With PET-OMat-S (machine-learned potential), we obtain for intermetallic ZrCu2Sn (space group P6_3/mmc, hexagonal) (under biaxial strain of -1.2% in the (0001) plane) a ΔE vs. the undeformed cell of 3.589 meV per atom and an average in-plane stress (tensile positive) of -2.817 GPa.
With PET-OMAD-S (machine-learned potential), we obtain for In6N5As (space group P31m, trigonal) (-2.4% strain along [11-20], no Poisson relaxation) a ΔE vs. the undeformed cell of 5.612 meV per atom and a uniaxial tensile stress (negative in compression) of -4.379 GPa.
Calculations on ordered Hf0.5Ti0.5TaSi4 (space group P2, monoclinic) (shear strain of +6.75% between the [001] and [010] directions) with PET-OMat-S (machine-learned potential) yield a ΔE vs. the undeformed cell of 19.48 meV per atom and a shear stress σs of 6.232 GPa.
With GGA-PBEsol, we obtain for Ca6MoWO12 (space group R-3) (+2% uniaxial strain along [11-20]) a ΔE vs. the undeformed cell of 2.351 meV per atom and a uniaxial tensile stress (negative in compression) of 2.911 GPa.
Calculations on Ni8B3C (space group P422, tetragonal) (under biaxial strain of -1.2% in the (110) plane) with SevenNet-l3i5 (machine-learned potential) yield a ΔE vs. the undeformed cell of 3.122 meV per atom and an average in-plane stress (tensile positive) of -4.887 GPa.
With r²SCAN+D3(BJ)-ATM, we obtain for intermetallic YCu2Sn2 (space group P4/nmm, tetragonal) (under biaxial strain of -2% in the (001) plane) (remark: doubtful) a ΔE vs. the undeformed cell of 6.617 meV per atom.
With PET-OMAD-S (machine-learned potential), we obtain for GeSnSTe (space group R3m) (+5.4% shear strain between [11-20] and [0001]) a ΔE vs. the undeformed cell of 7.411 meV per atom and a shear stress σs of 1.881 GPa.
Calculations on CrNi6Sb (space group P4/mmm) (-0.8% uniaxial strain along [110]) with MACE-MPA-0 (machine-learned potential) yield a ΔE vs. the undeformed cell of 0.526 meV per atom and a uniaxial tensile stress (negative in compression) of -1.762 GPa.
Calculations on Ge3Si2C (space group P3m1, trigonal) (under biaxial strain of -1% in the (10-10) plane) with PET-OMAD-S (machine-learned potential) yield a ΔE vs. the undeformed cell of 2.287 meV per atom and an average in-plane stress (tensile positive) of -2.041 GPa.
Calculations on Anh-B (Mg14Si5O24) (ε_biax = +2% in the (001) plane, all other strains zero) with PET-MAD-S 1.6+D3(BJ) (machine-learned potential) yield a ΔE vs. the undeformed cell of 8.861 meV per atom and an average in-plane stress (tensile positive) of 7.035 GPa.
With GGA-PBEsol, we obtain for Ba2NiPtRu2Ge4 (space group P-4m2, tetragonal) (under biaxial strain of +1.5% in the (001) plane) (remark: doubtful) a ΔE vs. the undeformed cell of 3.286 meV per atom.
With r²SCAN, we obtain for MgAg2TeSe4 (space group Imma, orthorhombic) (ε_biax = +1% in the (010) plane, all other strains zero) a ΔE vs. the undeformed cell of 1.826 meV per atom and an average in-plane stress (tensile positive) of 1.329 GPa.
With MACE-MPA-0 (machine-learned potential), we obtain for the tin cadmium sulfide Sn3CdS4 (space group Pm-3m, cubic) (ε_biax = -2.4% in the (001) plane, all other strains zero) a ΔE vs. the undeformed cell of 12.53 meV per atom and an average in-plane stress (tensile positive) of -3.690 GPa.
With vdW-DF, we obtain for delafossite LaCuO2 (space group R-3m) (-1.5% biaxial strain in the (11-20) plane) a ΔE vs. the undeformed cell of 4.676 meV per atom and an average in-plane stress (tensile positive) of -2.628 GPa.
With MACE-MPA-0 (machine-learned potential), we obtain for intermetallic Ti7Bi (space group I4/mmm, tetragonal) (under biaxial strain of -1.5% in the (110) plane) a ΔE vs. the undeformed cell of 5.893 meV per atom and an average in-plane stress (tensile positive) of -3.552 GPa.
With r²SCAN, we obtain for InAl3BAs5 (space group R3m, rhombohedral) (shear strain of +0.75% between the [11-20] and [1-100] directions) (remark: doubtful: the k-mesh, or the interpolation on it, may be too coarse) a ΔE vs. the undeformed cell of 0.104 meV per atom and a shear stress σs of 0.238 GPa.